PBEsol predicts that Tl₂SnTe (I4̄2d) has a lowest optical phonon frequency at Γ (imaginary shown as negative) of 14.29 cm^-1.
As measured, SnS2 (berndtite, P-3m1) has a formation enthalpy of -153.6 kJ/mol, or -0.53049 eV/atom (298 K). r2SCAN+D3(BJ) predicts that 4H-stannic sulfide has an E_form of -0.6 eV atom⁻¹.